Relaxed structures from a DFT study of interstitial Fe near the interface of Si4O5N2 on Si(001)

They can include metastable forms and reference structures, such as a clean host or a free molecule. Learned potentials proposed many of the starting structures, and made any amorphous part.

A periodic cell (FeH6N22O54Si154, charge -1, net moment 1 μB), relaxed in r2SCAN:
237
Lattice="11.5491 0 0 0 11.5491 0 -0.5436 -0.5228 28.8671" pbc="T T T"
O 10.931 7.198 0.134
Fe 1.512 5.883 0.155
O 0.411 11.373 0.296
O 3.305 11.357 0.323
Si 2.078 3.66 0.41
Si 10.32 11.434 0.511
Si 9.322 3.806 0.568
O 5.143 6.048 0.613
Si 4.945 11.274 0.632
Si 4.654 7.585 0.691
Si 5.137 3.293 0.793
Si 9.489 7.421 1.009
Si 1.853 11.468 1.132
Si 2.41 7.71 1.212
Si 9.558 1.785 1.834
O 5.727 8.122 1.787
Si 5.445 5.224 2.042
Si 9.578 9.577 1.95
Si 5.474 1.488 2.125
Si 1.825 1.998 2.155
Si 9.392 5.497 2.235
Si 1.748 5.655 2.286
Si 5.582 9.697 2.288
Si 1.822 9.568 2.437
Si 7.571 1.746 3.262
Si 11.371 1.905 3.403
Si 7.383 5.609 3.406
Si 7.651 9.68 3.403
Si 11.334 9.492 3.544
Si 3.666 1.774 3.594
Si 3.688 5.587 3.582
Si 11.33 5.615 3.567
Si 3.729 9.59 3.748
Si 7.49 3.667 4.748
Si 7.502 7.625 4.707
Si 11.365 -0.052 4.792
Si 7.596 -0.034 4.827
Si 3.71 3.692 4.949
Si 11.355 3.711 4.91
Si 3.713 7.549 4.917
Si 11.325 7.563 4.89
Si 3.653 -0.056 5.033
Si 5.661 -0.087 6.222
Si 9.482 -0.065 6.21
Si 5.651 3.688 6.243
Si 9.393 3.713 6.198
Si 1.737 7.562 6.215
Si 5.657 7.59 6.211
Si 9.378 7.578 6.185
Si 1.681 -0.095 6.25
Si 1.745 3.701 6.256
Si 9.429 9.525 7.535
Si 1.728 1.795 7.621
Si 5.635 1.786 7.615
Si 9.443 1.815 7.604
Si 1.744 5.648 7.592
Si 5.647 5.649 7.564
Si 9.414 5.653 7.558
Si 1.713 9.504 7.551
Si 5.622 9.521 7.561
Si 3.681 1.769 8.932
Si 11.352 5.649 8.938
Si 3.698 5.653 8.928
Si 3.653 9.518 8.884
Si 7.53 9.53 8.934
Si 11.354 9.51 8.914
Si 7.532 1.773 8.975
Si 11.366 1.796 8.97
Si 7.529 5.65 8.965
Si -0.179 -0.141 10.327
Si 3.659 -0.15 10.299
Si -0.171 3.713 10.306
Si 3.685 3.695 10.271
Si 7.518 3.703 10.293
Si -0.175 7.607 10.279
Si 3.66 7.614 10.265
Si 7.527 7.607 10.288
Si 7.517 -0.138 10.355
Si 1.772 3.672 11.645
Si 5.593 3.702 11.642
Si 9.437 3.659 11.626
Si 9.46 7.624 11.631
Si 5.582 7.676 11.617
Si 1.761 -0.156 11.695
Si 5.556 -0.145 11.683
Si 9.456 -0.14 11.7
Si 1.746 7.575 11.656
Si 9.48 5.631 12.845
Si 5.534 5.712 12.857
Si 5.555 1.774 13.028
Si 1.754 5.604 12.966
Si 1.746 1.768 13.067
Si 9.441 1.776 13.067
Si 1.802 9.472 13.079
Si 5.609 9.534 13.122
Si 9.446 9.504 13.082
Si 7.514 5.785 14.05
Si -0.215 5.449 14.254
Si 3.69 5.687 14.318
Si -0.186 1.718 14.448
Si 7.475 1.735 14.389
Si 3.67 1.823 14.449
Si -0.152 9.422 14.398
Si 3.704 9.465 14.534
Si 7.552 9.628 14.522
Si 7.321 3.868 15.292
Si -0.129 7.372 15.533
Si 7.521 7.555 15.602
Si -0.192 -0.238 15.804
Si 3.728 -0.097 15.821
Si -0.266 3.622 15.839
Si 3.605 3.818 15.753
Si 3.724 7.484 15.885
Si 7.617 -0.016 16.054
Si 9.064 3.861 16.746
Si 5.616 4.452 16.803
Si 9.482 7.09 16.776
Si 1.676 6.885 16.933
Si 1.736 0.172 17.025
Si 5.77 6.8 16.951
H 1.713 1.67 17.064
Si 1.695 4.384 17.063
Si 5.578 -0.05 17.303
N 9.28 5.431 17.413
Si 9.672 -0.053 17.462
O 8.303 2.764 17.788
O 1.353 7.848 18.239
O 5.367 10.107 18.22
N 5.645 1.34 18.421
O 6.033 3.953 18.354
N 9.773 7.63 18.424
O 10.243 1.103 18.515
O 6.267 6.969 18.517
O 9.464 10.231 18.468
Si 6.895 2.599 18.599
O 1.975 3.715 18.552
Si 9.699 6 18.944
Si 1.836 -0.064 19.356
Si 9.381 8.932 19.424
O 11.13 5.432 19.456
N 3.552 -0.114 19.611
O 3.407 8.66 19.571
Si 4.423 9.931 19.553
Si 1.798 8.37 19.694
Si 4.533 1.311 19.775
N 1.04 1.483 19.947
Si 7.131 7.047 19.885
Si 10.862 1.317 20.013
Si 1.918 3.032 20.021
N 7.794 8.649 20.018
O 7.388 2.311 20.107
N 8.479 5.907 20.122
N 1.18 9.986 20.071
N 3.48 2.516 20.561
O 1.352 7.092 20.686
O 7.553 -0.318 20.8
O 10.117 2.506 20.835
Si 0.444 5.689 20.811
O 10.358 9.03 20.774
O 5.404 9.69 20.82
O 10.601 0.002 20.913
H 6.147 6.817 20.945
O 1.32 4.282 20.976
Si 7.009 9.729 21.067
Si 7.032 1.167 21.221
Si -0.114 10.196 21.188
N 5.355 1.131 21.329
Si 9.009 5.628 21.723
N 10.744 5.856 22.019
H 2.871 0.52 22.071
Si 3.87 1.592 22.053
Si 9.243 2.646 22.216
O 8.631 4.139 22.232
O 7.979 1.642 22.442
O 8.101 6.676 22.564
O 7.32 9.26 22.604
O 0.515 10.369 22.687
Si 7.233 7.806 23.316
O 5.646 7.42 23.369
O 10.21 2.35 23.463
O 3.968 2.01 23.625
Si 10.954 6.168 23.698
H 1.116 4.619 23.788
O 10.804 7.755 24.029
Si 1.021 10.872 24.172
O 2.544 -0.118 24.348
H 7.066 4.373 24.303
N 0.843 5.449 24.302
O 3.234 8.075 24.342
O 9.658 5.536 24.458
O 0.098 0.55 24.668
Si 4.718 7.506 24.693
Si 3.614 0.994 24.887
Si 10.484 1.646 24.886
N 7.843 7.739 24.918
N 7.106 4.945 25.134
N 0.887 9.458 25.131
Si 8.378 6.071 25.298
Si 10.913 8.729 25.329
O 4.95 0.235 25.398
O 4.609 6.021 25.374
O 9.803 9.886 25.46
O 9.218 0.892 25.559
Si 2.206 8.478 25.552
O 10.899 2.873 25.839
N 5.389 8.617 25.822
Si 1.379 5.51 25.937
Si 7.071 8.819 26.041
N 7.289 10.538 26.04
O 3.063 1.908 26.091
Si 5.743 5.127 26.153
O 1.818 7.04 26.211
O 2.506 4.416 26.289
Si 8.915 11.007 26.252
Si 5.945 -0.091 26.66
O 10.896 7.822 26.667
O 2.962 9.357 26.662
N 5.123 3.649 26.759
N 8.869 6.097 26.925
Si 3.432 3.248 26.957
N 0.082 5.172 27.086
Si 4.463 9.097 27.178
O 6.494 1.292 27.306
Si -0.377 3.468 27.311
O 6.309 6.007 27.408
Si 10.449 6.443 27.393
O 7.481 8.346 27.546
O 9.244 11.036 27.839
O 0.727 2.476 27.949
Si 6.082 2.749 27.94
N 5.1 10.536 27.881
Si 7.642 6.76 27.951
O 4.389 7.86 28.194
O 9.907 3.473 28.285
O 7.44 3.44 28.491
N 3.169 2.977 28.648
H 1.215 7.204 28.684

A periodic cell (FeH6N22O54Si154, charge -1, net moment 1 μB), relaxed in r2SCAN:
237
Lattice="11.5491 0 0 0 11.5491 0 -0.5436 -0.5228 28.8671" pbc="T T T"
O 10.913 7.256 0.164
O 0.402 11.323 0.286
O 3.301 11.326 0.307
Si 10.309 11.407 0.5
Si 2.162 3.467 0.622
Si 9.308 3.828 0.575
O 5.309 6.072 0.589
Si 4.942 11.254 0.623
Si 4.6 7.557 0.671
Si 5.239 3.275 0.814
Fe 3.323 5.332 0.936
Si 9.468 7.438 1.004
Si 2.27 7.56 0.977
Si 1.847 11.316 1.121
Si 9.553 1.776 1.809
O 5.546 8.097 1.872
Si 9.556 9.573 1.958
Si 5.477 1.457 2.132
Si 5.497 5.204 2.062
Si 1.819 1.793 2.228
Si 9.312 5.513 2.23
Si 1.582 5.58 2.172
Si 5.533 9.694 2.303
Si 1.849 9.388 2.372
Si 7.576 1.733 3.26
Si 11.339 1.86 3.409
Si 7.622 9.666 3.392
Si 3.597 5.587 3.488
Si 7.365 5.625 3.464
Si 11.26 5.588 3.528
Si 11.353 9.455 3.503
Si 3.684 1.748 3.621
Si 3.692 9.591 3.753
Si 7.489 7.638 4.732
Si 7.581 -0.052 4.822
Si 7.479 3.653 4.752
Si 11.361 11.449 4.783
Si 3.685 3.715 4.898
Si 11.353 3.687 4.887
Si 3.701 7.527 4.868
Si 11.321 7.541 4.863
Si 3.634 -0.072 5.055
Si 5.651 -0.108 6.226
Si 9.473 -0.098 6.198
Si 1.74 3.693 6.237
Si 5.62 3.685 6.22
Si 9.39 3.7 6.186
Si 1.736 7.545 6.189
Si 5.625 7.573 6.199
Si 9.382 7.561 6.179
Si 1.661 -0.103 6.259
Si 1.704 9.484 7.54
Si 9.427 9.503 7.536
Si 1.712 1.794 7.616
Si 5.612 1.78 7.598
Si 9.44 1.796 7.585
Si 1.734 5.638 7.577
Si 5.633 5.637 7.555
Si 9.408 5.638 7.552
Si 5.605 9.5 7.561
Si 3.667 1.762 8.928
Si 3.686 5.644 8.922
Si 11.347 5.64 8.932
Si 3.638 9.507 8.884
Si 7.521 9.51 8.928
Si 11.351 9.498 8.913
Si 7.52 1.767 8.953
Si 11.354 1.789 8.967
Si 7.519 5.639 8.956
Si 3.648 -0.157 10.296
Si -0.184 -0.149 10.323
Si 7.508 -0.147 10.338
Si -0.181 3.706 10.304
Si 3.674 3.687 10.268
Si 7.51 3.691 10.284
Si -0.182 7.596 10.278
Si 3.65 7.603 10.264
Si 7.52 7.593 10.286
Si 1.764 3.665 11.643
Si 5.587 3.694 11.635
Si 9.428 3.653 11.623
Si 9.454 7.617 11.63
Si 5.574 7.668 11.616
Si 1.753 -0.161 11.697
Si 5.55 -0.151 11.675
Si 9.446 -0.145 11.691
Si 1.739 7.569 11.658
Si 9.473 5.624 12.846
Si 5.529 5.703 12.854
Si 5.55 1.768 13.025
Si 1.748 5.597 12.967
Si 1.74 1.764 13.069
Si 9.435 1.769 13.064
Si 1.795 9.469 13.082
Si 5.604 9.531 13.12
Si 9.438 9.502 13.081
Si 7.508 5.781 14.051
Si -0.221 5.447 14.255
Si 3.686 5.682 14.318
Si -0.192 1.716 14.45
Si 7.47 1.733 14.389
Si 3.667 1.82 14.45
Si -0.159 9.425 14.402
Si 3.701 9.464 14.536
Si 7.547 9.629 14.524
Si 7.319 3.865 15.296
Si -0.133 7.371 15.533
Si 7.518 7.553 15.6
Si -0.194 -0.234 15.813
Si 3.729 -0.097 15.826
Si -0.268 3.622 15.841
Si 3.604 3.815 15.757
Si 3.723 7.481 15.884
Si 7.616 -0.013 16.059
Si 9.063 3.863 16.75
Si 5.616 4.45 16.81
Si 9.479 7.091 16.776
Si 1.675 6.885 16.933
Si 1.738 0.175 17.032
Si 5.77 6.799 16.955
H 1.714 1.672 17.067
Si 1.695 4.382 17.068
Si 5.579 -0.044 17.312
N 9.28 5.433 17.415
Si 9.674 -0.041 17.476
O 8.304 2.767 17.794
O 1.359 7.853 18.239
O 5.367 10.111 18.225
N 5.65 1.342 18.437
O 6.035 3.954 18.361
N 9.772 7.634 18.422
O 10.239 1.115 18.537
O 6.273 6.974 18.518
O 9.469 10.239 18.476
Si 6.899 2.602 18.611
O 1.976 3.714 18.557
Si 9.7 6.005 18.945
Si 1.841 -0.059 19.364
Si 9.383 8.935 19.426
O 11.133 5.438 19.458
N 3.557 -0.108 19.625
O 3.412 8.665 19.575
Si 4.427 9.936 19.561
Si 1.802 8.374 19.695
Si 4.539 1.316 19.793
Si 7.135 7.053 19.889
Si 10.866 1.321 20.035
N 1.044 1.485 19.96
Si 1.921 3.035 20.03
N 7.796 8.657 20.021
O 7.399 2.317 20.118
N 8.485 5.915 20.125
N 1.183 9.989 20.073
N 3.483 2.522 20.574
O 1.357 7.097 20.686
O 7.556 -0.308 20.812
Si 0.446 5.696 20.814
O 10.363 9.026 20.774
O 5.409 9.698 20.827
O 10.601 -0.002 20.921
O 10.141 2.504 20.885
H 6.149 6.822 20.945
O 1.325 4.29 20.98
Si 7.014 9.737 21.075
Si 7.044 1.179 21.238
Si -0.111 10.194 21.191
N 5.364 1.149 21.349
Si 9.016 5.638 21.728
N 10.75 5.864 22.025
H 2.888 0.522 22.088
Si 3.875 1.604 22.07
O 8.628 4.15 22.233
Si 9.253 2.663 22.256
O 7.995 1.647 22.46
O 8.106 6.688 22.559
O 7.326 9.268 22.61
O 0.519 10.37 22.688
Si 7.239 7.811 23.318
O 5.649 7.43 23.361
O 10.191 2.419 23.541
O 3.951 2.034 23.645
H 1.254 4.713 23.726
Si 10.968 6.156 23.71
O 10.809 7.74 24.066
Si 1.006 10.881 24.174
H 7.107 4.368 24.305
N 0.868 5.453 24.297
O 3.234 8.087 24.332
O 2.522 -0.091 24.36
O 9.661 5.525 24.453
O 0.073 0.557 24.659
Si 4.715 7.508 24.681
Si 3.596 1.01 24.901
Si 10.479 1.659 24.935
N 7.844 7.737 24.919
N 7.126 4.943 25.135
N 0.885 9.472 25.134
O 4.612 6.015 25.348
Si 8.399 6.074 25.311
Si 10.914 8.737 25.349
O 4.929 0.238 25.395
O 9.8 9.898 25.441
Si 2.205 8.488 25.545
O 9.199 0.899 25.571
N 5.385 8.608 25.822
O 10.933 2.802 25.968
Si 1.359 5.53 25.953
Si 7.068 8.816 26.034
N 7.28 10.535 26.017
O 3.055 1.917 26.126
Si 5.753 5.135 26.132
O 1.827 7.056 26.207
Si 8.905 11.003 26.241
O 2.498 4.444 26.341
Si 5.94 -0.097 26.641
O 10.895 7.882 26.716
O 2.967 9.362 26.658
N 5.123 3.663 26.761
N 8.887 6.132 26.935
Si 3.434 3.271 26.963
N 0.032 5.228 27.012
Si 4.464 9.096 27.175
O 6.503 1.289 27.261
Si -0.379 3.586 27.355
O 6.315 6.032 27.372
Si 10.476 6.479 27.429
O 7.473 8.368 27.547
O 9.232 11.019 27.83
Si 6.112 2.742 27.903
Si 7.643 6.779 27.938
N 5.102 10.539 27.874
O 0.745 2.717 28.118
O 4.405 7.882 28.223
O 7.488 3.426 28.41
O 9.957 3.614 28.394
H 1.179 7.412 28.528
N 3.222 2.994 28.687

A periodic cell (FeH6N22O54Si154), relaxed in r2SCAN:
237
Lattice="11.5491 0 0 0 11.5491 0 -0.5436 -0.5228 28.8671" pbc="T T T"
O 10.93 7.358 0.226
O 0.373 11.426 0.286
O 3.291 11.35 0.33
Si 2.245 3.557 0.373
Si 10.283 11.462 0.51
Si 9.324 3.842 0.615
O 4.741 5.997 0.577
Si 4.931 11.246 0.629
Si 4.499 7.612 0.689
Si 5.24 3.222 0.791
Si 9.465 7.485 1.05
Si 1.825 11.488 1.112
Si 2.26 7.709 1.203
O 5.698 8.04 1.714
Si 9.539 1.803 1.849
Si 5.284 5.205 2.002
Si 9.515 9.625 1.977
Si 1.676 5.683 2.143
Si 5.505 1.439 2.151
Si 1.836 1.998 2.159
Si 9.302 5.542 2.249
Si 5.538 9.616 2.253
Si 1.719 9.582 2.378
Si 7.573 1.723 3.295
Si 11.367 1.915 3.394
Si 7.266 5.621 3.363
Si 7.583 9.665 3.405
Si 3.548 5.532 3.547
Si 11.299 5.618 3.489
Si 11.277 9.511 3.546
Si 3.669 1.742 3.591
Si 3.654 9.525 3.677
Si 7.449 3.678 4.72
Si 7.443 7.61 4.695
Si 7.558 -0.059 4.84
Si 11.343 -0.042 4.788
Si 11.294 7.55 4.846
Si 3.675 3.661 4.938
Si 11.34 3.733 4.873
Si 3.653 7.501 4.869
Si 3.62 11.432 4.986
Si 9.348 7.562 6.15
Si 1.663 -0.106 6.233
Si 5.615 -0.108 6.208
Si 9.457 -0.075 6.202
Si 1.715 3.687 6.243
Si 5.618 3.678 6.226
Si 9.37 3.724 6.16
Si 1.696 7.548 6.188
Si 5.595 7.577 6.184
Si 5.62 5.642 7.548
Si 9.389 5.649 7.541
Si 1.686 9.491 7.53
Si 5.587 9.502 7.549
Si 9.409 9.507 7.517
Si 1.702 1.783 7.609
Si 5.6 1.773 7.597
Si 9.415 1.819 7.578
Si 1.72 5.638 7.576
Si 3.655 1.766 8.923
Si 3.673 5.646 8.914
Si 7.505 5.645 8.947
Si 11.33 5.641 8.922
Si 3.623 9.511 8.87
Si 7.505 9.516 8.913
Si 11.333 9.496 8.898
Si 7.506 1.768 8.954
Si 11.34 1.787 8.953
Si 3.642 7.609 10.25
Si 3.641 -0.156 10.286
Si 11.352 -0.152 10.309
Si 7.501 -0.146 10.333
Si -0.191 3.705 10.29
Si 3.666 3.691 10.261
Si 7.498 3.697 10.278
Si -0.189 7.596 10.266
Si 7.511 7.599 10.274
Si 1.755 3.67 11.636
Si 5.578 3.7 11.634
Si 9.42 3.655 11.614
Si 1.732 7.568 11.65
Si 9.447 7.616 11.619
Si 5.566 7.673 11.605
Si 1.746 -0.162 11.685
Si 5.544 -0.148 11.671
Si 9.439 -0.148 11.685
Si 9.469 5.626 12.838
Si 5.524 5.712 12.85
Si 5.55 1.772 13.022
Si 1.747 5.599 12.963
Si 1.736 1.764 13.057
Si 9.433 1.77 13.053
Si 1.793 9.468 13.075
Si 5.604 9.53 13.112
Si 9.439 9.496 13.07
Si 7.505 5.789 14.042
Si -0.222 5.452 14.246
Si 3.685 5.684 14.316
Si -0.192 1.715 14.436
Si 7.474 1.735 14.381
Si 3.663 1.818 14.441
Si -0.161 9.422 14.394
Si 3.702 9.458 14.527
Si 7.551 9.621 14.511
Si 7.329 3.872 15.285
Si -0.127 7.373 15.533
Si 7.529 7.552 15.604
Si 3.611 3.815 15.749
Si -0.188 -0.236 15.802
Si 3.729 -0.104 15.814
Si -0.263 3.622 15.824
Si 3.732 7.48 15.888
Si 7.626 -0.02 16.042
Si 9.078 3.871 16.738
Si 5.625 4.446 16.805
Si 9.492 7.088 16.787
Si 1.68 6.889 16.94
Si 1.741 0.162 17.026
Si 5.783 6.798 16.966
H 1.726 1.661 17.054
Si 1.699 4.381 17.058
Si 5.59 -0.062 17.288
N 9.305 5.43 17.426
Si 9.682 -0.046 17.47
O 8.319 2.755 17.753
O 5.383 10.097 18.205
O 6.056 3.943 18.347
O 1.362 7.841 18.254
N 5.666 1.336 18.388
N 9.789 7.635 18.427
O 10.254 1.12 18.511
O 1.971 3.71 18.54
O 6.298 6.952 18.526
O 9.472 10.235 18.469
Si 6.92 2.585 18.579
Si 9.728 6.006 18.959
Si 1.851 -0.067 19.362
Si 9.394 8.936 19.432
O 11.157 5.447 19.485
Si 4.442 9.927 19.545
N 3.572 -0.116 19.589
O 3.423 8.659 19.563
Si 4.557 1.308 19.742
Si 1.815 8.368 19.708
N 1.057 1.481 19.947
Si 7.159 7.04 19.901
Si 10.877 1.328 20.013
Si 1.938 3.029 20.014
N 7.811 8.645 20.027
O 7.44 2.283 20.074
N 8.52 5.915 20.145
N 1.201 9.987 20.091
N 3.508 2.514 20.526
O 1.38 7.094 20.706
O 7.585 -0.333 20.814
Si 0.48 5.686 20.84
O 10.375 9.033 20.779
O 5.421 9.691 20.813
O 10.597 0.002 20.885
O 10.156 2.513 20.866
O 1.355 4.277 20.975
H 6.174 6.805 20.959
Si 7.024 9.721 21.08
Si 7.07 1.161 21.205
Si -0.108 10.212 21.193
N 5.391 1.133 21.286
Si 9.053 5.636 21.749
Si 3.911 1.594 22.015
H 2.913 0.522 22.052
N 10.795 5.837 22.072
Si 9.266 2.66 22.238
O 8.648 4.149 22.241
O 8.006 1.646 22.432
O 8.153 6.691 22.584
O 7.323 9.252 22.619
O 0.49 10.44 22.698
Si 7.266 7.799 23.34
O 5.684 7.387 23.392
O 10.206 2.405 23.52
O 4.039 2.024 23.576
Si 11 6.127 23.762
H 0.978 4.422 24.014
O 10.886 7.712 24.11
Si 0.998 10.941 24.183
O 2.524 -0.041 24.328
O 3.267 8.088 24.312
H 7.114 4.396 24.372
N 0.858 5.348 24.414
O 9.678 5.521 24.496
O 0.091 0.618 24.725
Si 4.735 7.492 24.698
Si 3.605 1.063 24.848
Si 10.46 1.697 24.947
N 7.877 7.745 24.946
N 0.892 9.514 25.122
N 7.149 4.972 25.202
O 4.625 6.014 25.404
Si 8.429 6.088 25.358
Si 10.945 8.743 25.376
O 4.893 0.296 25.46
Si 2.225 8.536 25.495
O 9.811 9.889 25.483
O 9.197 0.904 25.575
N 5.397 8.596 25.836
O 3.001 2.099 25.929
O 10.814 2.925 25.941
Si 1.396 5.556 26.035
N 7.271 10.54 26.021
O 1.798 7.104 26.133
Si 7.075 8.82 26.05
Si 5.775 5.149 26.198
Si 8.898 11.01 26.25
O 2.981 9.41 26.608
Si 5.932 -0.094 26.668
O 2.551 4.574 26.656
O 10.938 7.873 26.742
N 5.174 3.649 26.776
Si 3.498 3.245 26.974
N 8.923 6.134 26.99
N 0.141 5.223 27.249
Si 4.451 9.089 27.172
O 6.521 1.27 27.313
Si -0.36 3.52 27.395
O 6.318 6.008 27.485
Si 10.498 6.51 27.513
O 7.479 8.366 27.562
O 9.195 11.043 27.845
Si 6.163 2.743 27.927
N 5.103 10.516 27.891
O 0.763 2.505 27.955
Si 7.659 6.789 27.988
O 4.284 7.848 28.176
O 7.552 3.428 28.393
O 10.044 3.558 28.502
H 1.564 6.944 28.479
N 3.3 2.69 28.594
Fe 1.697 5.282 28.814

A periodic cell (FeH6N22O54Si154), relaxed in r2SCAN:
237
Lattice="11.5491 0 0 0 11.5491 0 -0.5436 -0.5228 28.8671" pbc="T T T"
O 10.898 7.287 0.149
O 0.382 11.324 0.296
O 3.289 11.323 0.311
Si 10.288 11.408 0.495
Si 9.288 3.84 0.561
O 5.202 6.027 0.6
Si 4.573 7.55 0.637
Si 4.933 11.257 0.613
Si 2.212 3.484 0.652
Si 5.232 3.296 0.804
Si 2.261 7.505 0.895
Si 9.457 7.447 0.992
Fe 3.369 5.298 1.111
Si 1.833 11.301 1.116
Si 9.54 1.786 1.8
O 5.547 8.081 1.823
Si 9.544 9.574 1.958
Si 5.454 1.47 2.119
Si 5.526 5.179 2.073
Si 1.813 1.784 2.232
Si 9.307 5.522 2.222
Si 1.589 5.674 2.211
Si 1.845 9.34 2.338
Si 5.526 9.671 2.28
Si 7.557 1.735 3.25
Si 11.326 1.857 3.404
Si 7.607 9.661 3.387
Si 3.603 5.573 3.488
Si 7.368 5.637 3.47
Si 11.251 5.572 3.532
Si 11.355 9.444 3.486
Si 3.675 1.741 3.625
Si 3.683 9.563 3.731
Si 7.47 3.652 4.743
Si 7.479 7.643 4.737
Si 7.565 -0.053 4.81
Si 11.355 11.439 4.768
Si 3.675 3.71 4.901
Si 11.347 3.676 4.889
Si 3.695 7.51 4.863
Si 11.32 7.539 4.856
Si 3.625 11.454 5.034
Si 1.654 -0.109 6.246
Si 9.463 -0.103 6.182
Si 1.734 3.687 6.238
Si 5.612 3.679 6.216
Si 9.38 3.693 6.181
Si 1.732 7.541 6.184
Si 5.615 7.571 6.2
Si 9.377 7.56 6.173
Si 5.638 11.433 6.215
Si 9.399 5.635 7.548
Si 1.691 9.482 7.534
Si 9.421 9.503 7.531
Si 1.704 1.784 7.611
Si 5.604 1.772 7.591
Si 9.431 1.786 7.579
Si 1.727 5.636 7.575
Si 5.629 5.633 7.554
Si 5.596 9.497 7.56
Si 3.66 1.759 8.921
Si 7.511 1.759 8.947
Si 3.679 5.641 8.916
Si 11.338 5.64 8.927
Si 3.627 9.508 8.874
Si 7.513 9.506 8.923
Si 11.342 9.499 8.909
Si 11.346 1.784 8.961
Si 7.512 5.636 8.954
Si -0.192 -0.151 10.319
Si 3.639 -0.158 10.288
Si 7.502 -0.149 10.334
Si -0.191 3.703 10.294
Si 3.667 3.685 10.26
Si 7.504 3.686 10.277
Si -0.191 7.597 10.273
Si 3.642 7.606 10.254
Si 7.513 7.591 10.283
Si 1.755 3.667 11.636
Si 5.58 3.693 11.63
Si 9.42 3.652 11.618
Si 9.446 7.616 11.63
Si 5.564 7.67 11.611
Si 1.746 -0.159 11.692
Si 5.542 -0.15 11.67
Si 9.438 -0.145 11.689
Si 1.73 7.57 11.655
Si 9.464 5.623 12.842
Si 5.52 5.704 12.848
Si 5.544 1.769 13.021
Si 1.739 5.596 12.962
Si 1.73 1.766 13.063
Si 9.427 1.771 13.06
Si 1.787 9.472 13.082
Si 5.597 9.532 13.114
Si 9.432 9.503 13.078
Si 7.499 5.784 14.042
Si -0.23 5.446 14.249
Si 3.678 5.682 14.31
Si -0.199 1.719 14.444
Si 7.463 1.735 14.384
Si 3.657 1.823 14.442
Si -0.168 9.429 14.401
Si 3.696 9.469 14.531
Si 7.539 9.635 14.517
Si 7.311 3.869 15.287
Si -0.14 7.372 15.526
Si 7.512 7.559 15.591
Si -0.198 -0.228 15.813
Si 3.721 -0.091 15.822
Si -0.279 3.623 15.838
Si 3.595 3.818 15.751
Si 3.717 7.483 15.875
Si 7.607 -0.005 16.06
Si 9.051 3.868 16.747
Si 5.607 4.455 16.803
Si 9.471 7.095 16.772
Si 5.763 6.808 16.948
Si 1.667 6.89 16.93
Si 1.733 0.181 17.031
H 1.715 1.68 17.047
Si 1.687 4.381 17.069
Si 5.567 -0.033 17.316
N 9.27 5.439 17.406
Si 9.668 -0.03 17.48
O 8.29 2.77 17.783
O 1.353 7.861 18.228
O 5.351 10.119 18.215
N 5.639 1.352 18.437
O 6.027 3.963 18.351
N 9.761 7.641 18.413
O 10.229 1.128 18.536
O 6.264 6.984 18.507
O 9.461 10.243 18.465
Si 6.888 2.609 18.612
O 1.97 3.714 18.552
Si 9.688 6.012 18.941
Si 1.832 -0.049 19.367
O 11.121 5.444 19.446
Si 9.373 8.942 19.421
N 3.548 -0.098 19.622
O 3.401 8.673 19.565
Si 4.415 9.945 19.557
Si 1.792 8.382 19.688
Si 4.529 1.326 19.8
Si 7.122 7.065 19.883
Si 10.855 1.33 20.039
N 1.033 1.492 19.957
Si 1.911 3.043 20.032
N 7.785 8.668 20.012
O 7.392 2.33 20.116
N 8.469 5.923 20.115
N 1.172 9.996 20.062
N 3.472 2.531 20.577
O 1.344 7.105 20.674
O 7.546 -0.294 20.802
Si 0.431 5.705 20.806
O 10.356 9.03 20.765
O 5.4 9.709 20.818
O 10.587 0 20.911
O 10.138 2.51 20.899
H 6.131 6.835 20.934
O 1.311 4.3 20.972
Si 7.006 9.751 21.067
Si 7.038 1.191 21.239
Si -0.12 10.2 21.184
N 5.357 1.165 21.353
Si 9 5.649 21.72
N 10.733 5.878 22.011
H 2.888 0.531 22.093
Si 3.868 1.619 22.079
O 8.611 4.162 22.225
Si 9.245 2.679 22.267
O 7.992 1.655 22.46
O 8.091 6.702 22.549
O 7.318 9.283 22.601
O 0.517 10.384 22.675
Si 7.227 7.827 23.309
O 5.638 7.445 23.352
O 10.169 2.461 23.567
O 3.935 2.055 23.653
H 1.24 4.742 23.71
Si 10.951 6.18 23.695
O 10.789 7.766 24.044
Si 0.992 10.9 24.165
H 7.08 4.398 24.301
N 0.851 5.482 24.281
O 3.223 8.107 24.322
O 2.503 -0.063 24.366
O 9.649 5.546 24.445
O 0.049 0.57 24.637
Si 4.702 7.527 24.67
Si 3.579 1.031 24.91
Si 10.473 1.681 24.947
N 7.834 7.755 24.911
N 7.113 4.965 25.136
N 0.871 9.49 25.123
Si 8.387 6.094 25.302
Si 10.898 8.759 25.33
O 4.91 0.247 25.392
O 4.602 6.04 25.35
O 9.786 9.922 25.427
Si 2.191 8.508 25.532
O 9.192 0.926 25.59
N 5.374 8.628 25.81
Si 1.341 5.554 25.934
O 10.967 2.791 26
Si 7.057 8.832 26.025
N 7.269 10.55 26.01
Si 5.742 5.159 26.133
O 3.053 1.931 26.153
O 1.813 7.077 26.196
Si 8.893 11.021 26.235
O 2.476 4.456 26.297
Si 5.927 -0.087 26.63
O 2.953 9.38 26.649
N 5.112 3.684 26.749
O 10.874 7.902 26.696
Si 3.421 3.316 26.947
N 8.868 6.15 26.929
N 0.015 5.252 26.999
O 6.497 1.299 27.242
Si 4.45 9.108 27.16
Si -0.382 3.617 27.368
O 6.292 6.035 27.397
Si 10.459 6.502 27.413
O 7.453 8.381 27.541
O 9.216 11.018 27.828
Si 6.094 2.747 27.882
Si 7.626 6.794 27.932
N 5.091 10.548 27.869
O 0.729 2.793 28.196
O 4.386 7.883 28.2
O 7.468 3.428 28.404
O 9.934 3.645 28.387
H 1.152 7.423 28.477
N 3.218 3.092 28.691
